With HSE06 + Boltzmann transport with a constant mean free path, we obtain for Bi2Ta3S6 (P63/mcm) (r2SCAN structure) (remark: the same calculation in r2SCAN missed its lab check) an ordinary weak-field Hall coefficient at 295 K (negative if electron-like) (field along a) of 9.41 ×10⁻¹⁰ m³/C, an ordinary weak-field Hall coefficient at 295 K (negative if electron-like) (field along c) of 26.9 ×10⁻¹⁰ m³/C and an ordinary weak-field Hall coefficient at 295 K (negative if electron-like) (averaged over directions) of 15.2 ×10⁻¹⁰ m³/C.
With DD-r²SCAN, we obtain for the H interstitial next to a N-for-O substitution in baddeleyite-type HfO₂ (on the O site with 3 Hf neighbours at a mean 2.08 Å, net spin 1 μB at charge +3 and 0 μB at charge +2, in a metastable form at charge +2) (remark: one charge is never the lowest (negative U); it has rearranged away from the named sites; the pair isn't bound at some charges) a transition level above valence band (+3/+2) of 2.45 eV and a transition level below conduction band (+3/+2) of 4.13 eV.
With r²SCAN ΔSCF on r²SCAN+rVV10 geometries, we obtain for a C atom (in C3H9Si; bonded to 3 H and Si; one of 3 alike) of the adsorbed product of the step O-H* + SiMe3Cl → O-SiMe3* + HCl on amorphous SiO2 with 4.1 OH per nm² (coverage 0.69 per nm²) (remark: its lab check passed, but had no case like this; one small patch, and a learned potential made the glass; the surface is metastable, as it has a lower form; the product may have lower forms) a core-level C 1s binding energy (from the vacuum level of the adsorbate-free surface, calibrated to one measured line) of 289.76 eV.
Calculations on the reaction Si-CH3 + H2 → Si-H + CH4 of one molecule with one Si-CH3 bond in a-SiC:H with 42 at.% H (modeled as Si₄₀C₄₄H₆₀) (at one 1.88 Å bond picked as typical, with the attacked Si bonded to 4 C, and the leaving C to 3 H and 1 Si at angles of 106°, 108° and 120° to the bond) with transition-state theory on r²SCAN+rVV10 (remark: not checked against measurements; the glass is a bond-switching model; other bonds change too; may be several orders of magnitude too high; no tunnelling or back reaction) yield a log10 of the rate constant in s⁻¹ (once the molecule is beside the bond, 25 °C) of -35.9 and a log10 of the rate per bond in s⁻¹ (in equilibrium with the gas at 1 bar, 25 °C) of -44.5.